Crystal & Case & Method & Remark & Binding energy E$_{b}$ of the rhodium 3d5/2 level with respect to the Fermi energy after calibration to one experimental line [eV] & ΔE$_{B}$(Rh 3d5/2) relative to the substrate line [eV] \\
\hline
adsorbate-free Rh (111) facet & surface Rh atom (bonded to H and 9 Rh; level with the adsorbate-free surface's top heavy atom) beside reacted Ta(NMe2)5 (split into C8H24N4Ta (on Rh) and C2H6N (on Rh)), surface coverage 1.01 nm⁻² & RPBE ΔSCF on r²SCAN+rVV10 geometries & its lab check passed, but had no case like this; other products may be lower & 306.84 & -0.38 \\